crystal & space group & method & InAu₂Sb–InAu₂Bi mixing energy (R3m endmembers as reference) [meV per atom] \\
\hline
In₃Au₆Bi₂Sb & Cm, #8 & r²SCAN & 1.199 \\